Calculated properties

NaGaS2 (P-3m1) was studied in DFT (PBEsol), where its cell volume per atom equals 18.4 Å^3/atom.

Within MACE-MPA-0 (machine-learned potential), Ta2NbAsP2 (Amm2) (-2% uniaxial strain along [001]) is found to have a cell volume per atom of 16.0 Å^3/atom.

LuHfGe₄ (Pm, #6) was studied in r2SCAN meta-GGA, where its cell volume per atom equals 18.8 Å^3/atom.

Ag2InGaTe4 (I-4) (at 8 GPa) was studied in rev-vdW-DF2, where its cell volume per atom equals 29.1 Å^3/atom.